Task: estimate the r2SCAN ΔSCF on r2SCAN+rVV10 geometries result for a surface Si atom (bonded to 3 Si, and to C of the adsorbate; 1.5 Å below the adsorbate-free surface's top heavy atom) beside reacted InMe3 (split into C2H6FIn (with F from the slab, with no bond to the surface) and CH3 (on Si)) on 2×1-reconstructed Si(100) slab with both atoms of every dimer singly F-terminated (0.85 nm⁻² coverage) (remark: its lab check passed, but had no case like this; other products may be lower).
Answer: core-level Si 2p3/2 binding energy (from the vacuum level of the adsorbate-free surface, calibrated to one measured line) 105.72 eV, core-level Si 2p3/2 binding-energy shift (relative to the substrate's own line) 0.18 eV, initial-state part of the Si 2p3/2 shift (relative to the substrate's own line) -0.09 eV and final-state (screening) part of the Si 2p3/2 shift (relative to the substrate's own line) 0.27 eV

Q: What does r2SCAN ΔSCF on r2SCAN+rVV10 geometries give for a surface Si atom (bonded to 4 Ni and Si, and to O of the adsorbate; 0.1 Å below the adsorbate-free surface's top heavy atom; one of 2 alike) beside intact adsorbed acetylacetone (enol) on bare, unpassivated NiSi(010) (space group No. 62, Pnma setting, b shortest) (0.89 nm⁻² coverage) (remark: its lab check passed, but had no case like this; the thin slab distorts; the surface is metastable, as it has a lower form)?
A: The core-level Si 2p3/2 binding energy (from the Fermi level, calibrated to one measured line) is 100.02 eV, the core-level Si 2p3/2 binding-energy shift (relative to the substrate's own line) is 0.46 eV, the initial-state part of the Si 2p3/2 shift (relative to the substrate's own line) is 0.29 eV and the final-state (screening) part of the Si 2p3/2 shift (relative to the substrate's own line) is 0.17 eV.

Q: What does HSE06 ΔSCF on r2SCAN+rVV10 geometries give for a Si atom (in SiH2; bonded to 2 H, and to O and Si of the surface) of reacted SiH2 (turned into H3OSi (with OH from the slab, on Si)) on low-cristobalite SiO2 (101) facet terminated by single silanols at 4.9/nm² (0.61 nm⁻² coverage) (remark: its lab check passed, but had no case like this; other products may be lower)?
A: The core-level Si 2p3/2 binding energy (from the vacuum level of the adsorbate-free surface, calibrated to one measured line) is 106.85 eV and the core-level Si 2p3/2 binding-energy shift (relative to the substrate's own line) is -1.84 eV.

Task: estimate the r2SCAN ΔSCF on r2SCAN+rVV10 geometries result for a surface Si atom (bonded to 3 Co and 3 Si, and to C of the adsorbate; 0.1 Å below the adsorbate-free surface's top heavy atom; one of 2 alike) beside intact adsorbed hexafluorobutadiene on CoSi2(111) without adsorbates, its outer trilayer consisting of one Co plane between two Si planes (0.91 nm⁻² coverage) (remark: its lab check passed, but had no case like this; at best metastable, as a reacted form is lower).
Answer: core-level Si 2p3/2 binding energy (from the Fermi level, calibrated to one measured line) 99.01 eV, core-level Si 2p3/2 binding-energy shift (relative to the substrate's own line) -0.38 eV, initial-state part of the Si 2p3/2 shift (relative to the substrate's own line) -0.37 eV and final-state (screening) part of the Si 2p3/2 shift (relative to the substrate's own line) -0.01 eV